Simulation summary

ordered Hf₀.₅Zr₁.₅NbZn₃ in Cmm2, #35 | GGA-PBE | mean interatomic distance between niobium and its 12 nearest neighbouring atoms 2.999 Å
TiTaNbAl₉ in Cm, #8 | GGA-PBEsol | mean interatomic distance between niobium and its 12 nearest neighbouring atoms 2.816 Å | mean interatomic distance between tantalum and its 12 nearest neighbouring atoms 2.817 Å
ordered Ta₀.₅Nb₀.₅W₃Si₃Ge in Fmm2, #42 | GGA-PBEsol | mean interatomic distance between niobium and its 12 nearest neighbouring atoms 2.799 Å